First-principles data

When an In atom (neighbours O at 2.01, 2.04, 2.11 and 2.12 Å; nearest metal Ga at 3.05 Å; 2.68 Å from the defect) at an O vacancy (charge +1; the missing O was bonded to 1 In, 2 Ga and 1 Zn; nearest metals Ga at 1.8 Å, Ga at 1.9 Å, In at 2.7 Å, Zn at 2.9 Å and Zn at 3.7 Å) in low-density a-InGaZnO4 (ρ = 5.24 g/cm³) is calculated with LAK on r2SCAN geometries (remark: a learned potential made the glass; this form is never the stable one in HSE06), the l = 0 component of the spin population in the atom's PAW augmentation sphere is -0.003 electrons, the atomic p spin population (PAW sphere) is -0.003 electrons and the atomic d spin population ρd within the PAW radius is 0.002 electrons.
When an H atom (neighbours Ga at 1.59 Å (which has 3 O), Ga at 2.02 Å (4 O); nearest O at 2.73 and 2.74 Å) at an O vacancy holding two H (charge +1; as one H on metal and a hydroxyl; the missing O was bonded to 3 Ga; nearest metals Ga at 1.9 Å, Ga at 1.9 Å, Ga at 2.5 Å, Ga at 3.3 Å and Ga at 3.5 Å) in amorphous Ga2O3 is calculated with LAK on r2SCAN geometries (remark: a learned potential made the glass; this form is never the stable one in HSE06), the l = 0 component of the spin population in the atom's PAW augmentation sphere is 0.001 electrons.
When an O atom (neighbours Ga at 1.86 Å (which has 3 O), Ga at 1.89 Å (4 O), Zn at 2.02 Å (4 O); 3.23 Å from the defect) at an O vacancy holding one H (charge 0; as H on metal; the missing O was bonded to 2 Ga and 1 Zn; nearest metals Zn at 1.8 Å, Ga at 1.9 Å, Ga at 2.1 Å, Zn at 3.4 Å and Ga at 3.5 Å) in amorphous gallium zinc oxide with an atomic Ga:Zn ratio of 1:1 is calculated with HSE06 on r2SCAN geometries (remark: a learned potential made the glass; this form is never the stable one in HSE06), the l = 0 component of the spin population in the atom's PAW augmentation sphere is 0.006 electrons and the atomic p spin population (PAW sphere) is 0.043 electrons.
We ran HSE06 on r2SCAN geometries on an H atom (neighbours Zn at 1.66 Å (which has 3 O), Ga at 1.69 Å (3 O); nearest O at 2.58 and 2.79 Å) at an O vacancy holding one H (charge 0; as H on metal; the missing O was bonded to 2 Ga and 1 Zn; nearest metals Ga at 1.7 Å, Ga at 1.8 Å, Zn at 2.0 Å, Ga at 3.5 Å and Zn at 3.6 Å) in amorphous oxide with a metal composition of In:Ga:Zn = 1:3:2 (remark: a learned potential made the glass; this form is never the stable one in HSE06) and found that its l = 0 component of the spin population in the atom's PAW augmentation sphere is 0.048 electrons.
We ran LAK on r2SCAN geometries on an In atom (neighbours O at 2.08, 2.14, 2.16, 2.18 and 2.19 Å; nearest metal Zn at 2.93 Å; 3.89 Å from the defect) at an O vacancy holding one H (charge 0; as H on metal; the missing O was bonded to 1 In and 2 Zn; nearest metals Zn at 1.8 Å, In at 2.2 Å, Zn at 2.5 Å, Zn at 2.8 Å and Zn at 3.0 Å) in amorphous In-Ga-Zn oxide (In:Ga:Zn = 1:3:6) (remark: a learned potential made the glass; it may ionize in a larger cell; this form is never the stable one in HSE06) and found that its l = 0 component of the spin population in the atom's PAW augmentation sphere is 0.003 electrons, its atomic p spin population (PAW sphere) is 0.002 electrons and its atomic d spin population ρd within the PAW radius is 0.003 electrons.